DFT results

Crystal	Functional	Remark	Result
an adatom of Se on free-standing monolayer h-BN	rev-vdW-DF2	not checked against measurements	formation energy when neutral (from solid Se) 2.17 eV
free-standing monolayer 2H-WSe$_2$ with N replacing Se next to a vacancy of Se in the opposite Se plane	r²SCAN+rVV10	not checked against measurements	formation energy when neutral (from N2 gas and solid Se) 3.38 eV